DFT results

full-Heusler SnTiNi2, structure optimized with r2SCAN by PBEsol + Boltzmann transport with a constant mean free path (remark: the same calculation in r2SCAN missed its lab check; the lattice has imaginary phonons at 295 K in one or more functionals) -> 295 K ordinary Hall coeff. (low field, − for electrons, + for holes) 2.96 ×10⁻¹⁰ m³/C